DFT results

1. MgCu2-type HfMo₂, -0.5% uniaxial strain along [110]: GGA-PBEsol DOS within ~0.2 eV of EF 0.517 states/eV per atom, E_strain 0.313 meV/atom, stress along the uniaxial loading direction (positive for tension) -1.036 GPa
2. BaBSiH (space group P3m1): GGA-PBEsol DOS within ~0.2 eV of EF 0.096 states/eV per atom
3. AlB2-type MgB₂: TPSS DOS within ~0.2 eV of EF 0.232 states/eV per atom, average Fermi velocity 8.239 10⁵ m/s
4. AuCu (space group Pm-3m): DFT-LDA DOS within ~0.2 eV of EF 0.322 states/eV per atom
5. L12 CuAu₃: GGA-PBE (remark: doubtful) DOS within ~0.2 eV of EF 0.267 states/eV per atom, average Fermi velocity 9.017 10⁵ m/s
6. BaSb2 (space group P21/m), +1.5% biaxial strain in the (001) plane: SCAN DOS within ~0.2 eV of EF 0.131 states/eV per atom
7. antiperovskite Sc₃BPb, +1.5% shear strain between [110] and [001]: rSCAN DOS within ~0.2 eV of EF 0.223 states/eV per atom, E_strain 0.904 meV/atom, shearing stress 0.978 GPa
8. NbMoCo₆ (space group P4/mmm): GGA-PBEsol DOS within ~0.2 eV of EF 1.042 states/eV per atom, degree of spin polarisation around EF 2.76 %, largest atomic spin magnetic moment 0.083 μ_B